* a free-standing (101) film of 6 cation layers cut from tetragonal (P42/nmc) HfO2, indexed on a 3.6 × 3.6 × 5.2 Å cell, bare, doped with 1 Ba for Hf and 1 O vacancy per 45 Å² cell, dopants in the second cation layer: LDA on r²SCAN+rVV10 geometries (remark: the same calculation in r2SCAN+rVV10 missed its lab check; the doped film is only metastable; includes the doped film's leaving its phase with the dopants in the middle) segregation energy from the film's middle (negative if favorable) -0.248 eV per Ba